Calculated properties

Compound  Space group  System  Method  Remark  Result  expt.
trigonal Hf3ZrO2Te2  P3m1, trigonal  cell parameters taken from Hf3ZrC2Te2  DFT-HSE06  -  calculated E_gap 0.0 eV  -
tetragonal MnAg3  P4/mmm, tetragonal  -  SOGGA  doubtful: it includes the strain energy of another functional's geometry  formation energy from the elements 0.2 eV per atom  -
monoclinic K3GaH2F4  C2/m, monoclinic  -  DFT-HSE06  -  atomic volume 16 Å^3/atom  -
rhombohedral Ba3ZnSe4  R-3c, rhombohedral  -  DFT-r2SCAN  -  formation energy from the elements -2.0 eV per atom  -
rhombohedral Sr2CuGe  R3m, rhombohedral  -  DFT-PBEsol  -  atomic volume 32 Å^3/atom  -
orthorhombic Hf3AlN  Cmcm, orthorhombic  -  r2SCAN+SOC  -  DOS near E_F (about ±0.2 eV) 0.456 states/eV per atom  -
triclinic Ga2TeSe2  P1, triclinic  +2.4% (001) biaxial strain  PBEsol+D3(BJ)  -  calculated E_gap 1.0 eV  -
orthorhombic Ga2O3  Pbca, orthorhombic  -  DD-RSH-CAM  -  calculated E_gap 5.8 eV  Ga2O3 (C2/m): band gap = 4.9 eV (bulk)